DFT results

r2SCAN run on NiSe6V2 (C2/m, no. 12), spin-orbit: if heavy finished: Allen-Dynes logarithmic average frequency ωln (r2SCAN, any SOC correction included) = 11.8 meV, clean-limit λL (r2SCAN, SOC-corrected where applicable) = 128 nm, r2SCAN superconducting coherence length in the clean limit, including any spin-orbit correction = 537 nm, electron–phonon coupling constant times mean square phonon energy (r2SCAN, including any spin–orbit correction) = 145 meV²
r2SCAN run on MoB2 (R-3m), spin-orbit: if heavy finished: Allen-Dynes logarithmic average frequency ωln (r2SCAN, any SOC correction included) = 25.4 meV, clean-limit λL (r2SCAN, SOC-corrected where applicable) = 45 nm, r2SCAN superconducting coherence length in the clean limit, including any spin-orbit correction = 82 nm, relative spread of the superconducting gap over the Fermi surface (r2SCAN, with any SOC correction) = 74 %, electron–phonon coupling constant times mean square phonon energy (r2SCAN, including any spin–orbit correction) = 981 meV²
r2SCAN run on CSY3 (C2/m, no. 12), spin-orbit: if heavy finished: Allen-Dynes logarithmic average frequency ωln (r2SCAN, any SOC correction included) = 24.1 meV, electron–phonon coupling constant times mean square phonon energy (r2SCAN, including any spin–orbit correction) = 241 meV²
r2SCAN run on Mo2SiTc (P42/mmc, no. 131), spin-orbit: if heavy finished: Allen-Dynes logarithmic average frequency ωln (r2SCAN, any SOC correction included) = 22.0 meV, clean-limit λL (r2SCAN, SOC-corrected where applicable) = 41 nm, r2SCAN superconducting coherence length in the clean limit, including any spin-orbit correction = 150 nm, relative spread of the superconducting gap over the Fermi surface (r2SCAN, with any SOC correction) = 54 %, electron–phonon coupling constant times mean square phonon energy (r2SCAN, including any spin–orbit correction) = 344 meV²
r2SCAN run on BCMg2 (R3m, no. 160), spin-orbit: if heavy finished: Allen-Dynes logarithmic average frequency ωln (r2SCAN, any SOC correction included) = 39.1 meV, clean-limit λL (r2SCAN, SOC-corrected where applicable) = 32 nm, r2SCAN superconducting coherence length in the clean limit, including any spin-orbit correction = 198 nm, relative spread of the superconducting gap over the Fermi surface (r2SCAN, with any SOC correction) = 84 %, electron–phonon coupling constant times mean square phonon energy (r2SCAN, including any spin–orbit correction) = 1610 meV²
r2SCAN run on AlN5Ti4 (R-3m, no. 166), spin-orbit: if heavy finished: Allen-Dynes logarithmic average frequency ωln (r2SCAN, any SOC correction included) = 34.9 meV, clean-limit London penetration depth = 56 nm, r2SCAN superconducting coherence length in the clean limit, including any spin-orbit correction = 44 nm, relative spread of the superconducting gap over the Fermi surface (r2SCAN, with any SOC correction) = 31 %, electron–phonon coupling constant times mean square phonon energy (r2SCAN, including any spin–orbit correction) = 1238 meV²
r2SCAN run on AlOSc3 (Pm-3m, no. 221), spin-orbit: if heavy finished: Allen-Dynes logarithmic average frequency ωln (r2SCAN, any SOC correction included) = 25.3 meV, clean-limit λL (r2SCAN, SOC-corrected where applicable) = 63 nm, r2SCAN superconducting coherence length in the clean limit, including any spin-orbit correction = 693 nm, electron–phonon coupling constant times mean square phonon energy (r2SCAN, including any spin–orbit correction) = 368 meV²
r2SCAN run on ScNb5C6 (P4/mmm), spin-orbit: if heavy finished: Allen-Dynes logarithmic average frequency ωln (r2SCAN, any SOC correction included) = 24.5 meV, clean-limit London penetration depth = 45 nm, r2SCAN superconducting coherence length in the clean limit, including any spin-orbit correction = 33 nm, relative spread of the superconducting gap over the Fermi surface (r2SCAN, with any SOC correction) = 39 %, electron–phonon coupling constant times mean square phonon energy (r2SCAN, including any spin–orbit correction) = 1324 meV²
r2SCAN run on ZrNbC2 (R-3m), spin-orbit: if heavy finished: Allen-Dynes logarithmic average frequency ωln (r2SCAN, any SOC correction included) = 32.3 meV, clean-limit λL (r2SCAN, SOC-corrected where applicable) = 44 nm, r2SCAN superconducting coherence length in the clean limit, including any spin-orbit correction = 88 nm, relative spread of the superconducting gap over the Fermi surface (r2SCAN, with any SOC correction) = 32 %, electron–phonon coupling constant times mean square phonon energy (r2SCAN, including any spin–orbit correction) = 1287 meV²